First-principles data

When Cu(001)/PdCoO2(01−11) is calculated with r²SCAN+rVV10, the film–substrate separation is 1.33 Å.
When Cu(111) on Y2Si2O7(111) (thortveitite structure) is calculated with r²SCAN+rVV10, the film–substrate separation is 1.99 Å.
We ran r²SCAN+rVV10 on Ca(111) on C(110) (diamond structure) and found that its film–substrate separation is 1.79 Å.
We ran r²SCAN+rVV10 on Au(111) on BaSO4(100) (baryte structure) and found that its film–substrate separation is 2.05 Å.
We ran r²SCAN+rVV10 on CuZn(110)/Ti-terminated CaTiO3(010) and found that its film–substrate separation is 2.40 Å.
We ran r²SCAN+rVV10 on Ag(001) on Nb2O5(100) (B-type pentoxide structure) and found that its film–substrate separation is 2.16 Å.
When Pt(001)/CaF2(111) is calculated with r²SCAN+rVV10, the film–substrate separation is 2.43 Å.
We ran r²SCAN+rVV10 on CuZn(110)/Y2Si2O7(111) and found that its film–substrate separation is 2.02 Å.
We ran r²SCAN+rVV10 on Cu(111) on LaScO3(001) (orthorhombic perovskite structure) and found that its film–substrate separation is 1.77 Å.
When Al3Sc(111)/tetragonal zirconia-type HfO2(001) is calculated with r²SCAN+rVV10, the film–substrate separation is 1.65 Å.
When Rh(001)/Y2Si2O7(111) is calculated with r²SCAN+rVV10, the film–substrate separation is 1.73 Å.
When Ir(111)/B2O3(01−11) is calculated with r²SCAN+rVV10, the film–substrate separation is 2.81 Å.
We ran r²SCAN+rVV10 on Co(0001)/YAlO3(001) and found that its film–substrate separation is 1.76 Å.
When Ir(001)/Ta2O5(111) is calculated with r²SCAN+rVV10, the film–substrate separation is 1.66 Å.
We ran r²SCAN+rVV10 on Ni(001)/CaCO3(10−14) and found that its film–substrate separation is 2.05 Å.
We ran r²SCAN+rVV10 on Ag(001)/La2SiO5(100) and found that its film–substrate separation is 2.52 Å.